Calculated properties

As measured, unstrained GeS2 (amorphous) has an optical gap of 3.15 eV.
Q: What does HSE06@PBE give for germanium disulfide (I-42d) (in the GeSe2 lattice)?
A: The calculated band-gap energy is 3.50 eV.